Computed values

Within ωB97M-V//ωB97X-D3(BJ), the gas-phase ion-pair formation e⁻ + AlMe(NH2) → Al(NH2)⁺ + CH3⁻ + e⁻ (remark: not checked against measurements) is found to have an Eth (thermochemical, 0 K) of 9.96 eV. Within PBE0-D3(BJ)//ωB97X-D3(BJ), the gas-phase ion-pair formation e⁻ + RuMeCl3 → RuMeCl2⁺ + Cl⁻ + e⁻ (remark: not checked against measurements; a ground state's spin is unsure) is found to have an Eth (thermochemical, 0 K) of 8.08 eV. the gas-phase dissociative ionization e⁻ + SnEtCl2 → SnCl2⁺ + C2H5 + 2 e⁻ was studied in r²SCAN-D4//ωB97X-D3(BJ) (remark: not checked against measurements), where its Eth (thermochemical, 0 K) equals 10.63 eV. Within PBE0-D3(BJ)//ωB97X-D3(BJ), the gas-phase dissociative electron attachment e⁻ + Ir(Me-amd)(CO) → Ir(Me-amd)⁻ (rearranged) + CO (Me-amd: N,N'-dimethylacetamidinato) (remark: not checked against measurements; includes a large, rough spin-orbit shift) is found to have an Eth (thermochemical, 0 K) of 2.62 eV. Within CCSD(T)//ωB97X-D3(BJ), the capture of a free electron by vapor-phase As(NH2)2 with dissociation to As(NH2)⁻ + NH2 (remark: not checked against measurements) is found to have an Eth (thermochemical, 0 K) of 2.09 eV. the process RhF2Cl(g) + e⁻ → RhFCl(g) + F⁺(g) + 2e⁻ was studied in B2GP-PLYP-D3(BJ)//ωB97X-D3(BJ) (remark: not checked against measurements), where its Eth (thermochemical, 0 K) equals 20.25 eV. Within CCSD(T)//ωB97X-D3(BJ), the gas-phase dissociative electron attachment e⁻ + SiMe3(vinyl) → SiMe2(vinyl)⁻ + CH3 (remark: not checked against measurements) is found to have an Eth (thermochemical, 0 K) of 2.81 eV. Within r²SCAN-D4//ωB97X-D3(BJ), the gas-phase EI fragmentation AlBr2I + e⁻ → [AlBr2]⁺ + I + 2e⁻ (remark: not checked against measurements) is found to have an Eth (thermochemical, 0 K) of 10.99 eV. the gas-phase dissociative ionization e⁻ + c-C3F6 → C3F5⁺ (SMILES F[C]1C(F)(F)C1(F)F) (rearranged) + F + 2 e⁻ (parent molecule: hexafluorocyclopropane) was studied in CCSD(T)//ωB97X-D3(BJ), where its Eth (thermochemical, 0 K) equals 11.64 eV. Within ωB97M-V//ωB97X-D3(BJ), the gas-phase dissociative electron attachment e⁻ + WEtCl5 → WCl5⁻ + C2H5 (remark: not checked against measurements; far from the other functionals) is found to have an Eth (thermochemical, 0 K) of -2.79 eV. the gas-phase dissociative ionization e⁻ + GeMe3(OtBu) → GeMe2(OtBu) + CH3⁺ + 2 e⁻ was studied in r²SCAN-D4//ωB97X-D3(BJ) (remark: not checked against measurements), where its Eth (thermochemical, 0 K) equals 13.22 eV. the gas-phase dissociative ionization e⁻ + Ta(NtBu)(NMe2)3 → Ta(NMe2)3 + NtBu⁺ (rearranged) + 2 e⁻ was studied in ωB97M-V//ωB97X-D3(BJ) (remark: not checked against measurements), where its Eth (thermochemical, 0 K) equals 12.14 eV. Within CCSD(T)//ωB97X-D3(BJ), the gas-phase ion-pair formation e⁻ + BMe2Et → BMeEt⁺ + CH3⁻ + e⁻ (remark: not checked against measurements) is found to have an Eth (thermochemical, 0 K) of 10.34 eV. the gas-phase ion-pair formation e⁻ + CrI → Cr⁺ + I⁻ + e⁻ was studied in CCSD(T)//ωB97X-D3(BJ) (remark: not checked against measurements), where its Eth (thermochemical, 0 K) equals 6.49 eV. the gas-phase dissociative ionization e⁻ + i-C3F7CN → CF3CF(CF2)CN + F⁺ + 2 e⁻ (parent molecule: heptafluoroisobutyronitrile) was studied in ωB97M-V//ωB97X-D3(BJ), where its Eth (thermochemical, 0 K) equals 22.74 eV. the gas-phase EI fragmentation H2O + e⁻ → [OH]⁺ + H + 2e⁻ was studied in r²SCAN-D4//ωB97X-D3(BJ) (remark: not checked against measurements), where its Eth (thermochemical, 0 K) equals 17.86 eV. the polar dissociation of an isolated RuH(CO) molecule to RuH⁻ and CO⁺ by electron impact was studied in r²SCAN-D4//ωB97X-D3(BJ) (remark: not checked against measurements), where its Eth (thermochemical, 0 K) equals 15.68 eV. the gas-phase dissociative electron attachment e⁻ + Si(tBu)F3 → Si(tBu)F2 + F⁻ was studied in r²SCAN-D4//ωB97X-D3(BJ) (remark: not checked against measurements), where its Eth (thermochemical, 0 K) equals 3.56 eV. Within B2GP-PLYP-D3(BJ)//ωB97X-D3(BJ), the gas-phase dissociative ionization e⁻ + Mo(NtBu)2H2 → Mo(NtBu)2H⁺ + H + 2 e⁻ (remark: not checked against measurements) is found to have an Eth (thermochemical, 0 K) of 9.31 eV. the gas-phase dissociative electron attachment e⁻ + HfCl(OMe)2 → HfCl(OMe) + OCH3⁻ was studied in r²SCAN-D4//ωB97X-D3(BJ) (remark: not checked against measurements; the spin-orbit correction may lower a closed shell slightly too much), where its Eth (thermochemical, 0 K) equals 3.78 eV. Within ωB97M-V//ωB97X-D3(BJ), the gas-phase dissociative ionization e⁻ + Zr(vinyl)4 → Zr(vinyl)3 + C2H3⁺ + 2 e⁻ (remark: not checked against measurements) is found to have an Eth (thermochemical, 0 K) of 11.69 eV. Within B2GP-PLYP-D3(BJ)//ωB97X-D3(BJ), the gas-phase dissociative ionization e⁻ + Ru(OMe)2 → Ru(OMe) + OCH3⁺ (rearranged) + 2 e⁻ (remark: not checked against measurements) is found to have an Eth (thermochemical, 0 K) of 10.68 eV. Within PBE0-D3(BJ)//ωB97X-D3(BJ), the gas-phase dissociative ionization e⁻ + SbCl2(OMe) → SbCl(OMe) + Cl⁺ + 2 e⁻ (remark: not checked against measurements) is found to have an Eth (thermochemical, 0 K) of 16.52 eV. the gas-phase dissociative ionization e⁻ + ReBr5 → ReBr4 + Br⁺ + 2 e⁻ was studied in PBE0-D3(BJ)//ωB97X-D3(BJ) (remark: not checked against measurements), where its Eth (thermochemical, 0 K) equals 13.87 eV. the gas-phase dissociative ionization e⁻ + Si(CH2tBu)(OMe)3 → Si(OMe)3 + CH2tBu⁺ (rearranged) + 2 e⁻ was studied in PBE0-D3(BJ)//ωB97X-D3(BJ) (remark: not checked against measurements), where its Eth (thermochemical, 0 K) equals 10.27 eV. Within CCSD(T)//ωB97X-D3(BJ), the process H2NO(g) + e⁻ → HNO(g) + H⁺(g) + 2e⁻ (remark: not checked against measurements) is found to have an Eth (thermochemical, 0 K) of 16.21 eV. gas-phase negative ion formation via e⁻ + C2F3Cl → CFClCF⁻ + F (parent molecule: chlorotrifluoroethylene) was studied in CCSD(T)//ωB97X-D3(BJ) (remark: not checked against measurements), where its Eth (thermochemical, 0 K) equals 2.86 eV. gas-phase negative ion formation via e⁻ + ZrOBr → ZrBr⁻ + O was studied in CCSD(T)//ωB97X-D3(BJ) (remark: not checked against measurements; some of this molecule's thresholds have a large triples correction), where its Eth (thermochemical, 0 K) equals 6.73 eV. the gas-phase DEA reaction RhH(PF3)2 + e⁻ → Rh(PF3)2 + H⁻ was studied in ωB97M-V//ωB97X-D3(BJ) (remark: not checked against measurements), where its Eth (thermochemical, 0 K) equals 2.02 eV. the gas-phase DEA reaction SiOFBr + e⁻ → SiFBr + O⁻ was studied in ωB97M-V//ωB97X-D3(BJ) (remark: not checked against measurements), where its Eth (thermochemical, 0 K) equals 3.81 eV. the gas-phase dissociative ionization e⁻ + Mo(NtBu)2Br → Mo(NtBu)2⁺ + Br + 2 e⁻ was studied in B2GP-PLYP-D3(BJ)//ωB97X-D3(BJ) (remark: not checked against measurements; spin-contaminated), where its Eth (thermochemical, 0 K) equals 10.72 eV. Within PBE0-D3(BJ)//ωB97X-D3(BJ), the gas-phase ion-pair formation e⁻ + GaH2(OtBu) → GaH2⁻ + OtBu⁺ (rearranged) + e⁻ (remark: not checked against measurements) is found to have an Eth (thermochemical, 0 K) of 8.67 eV.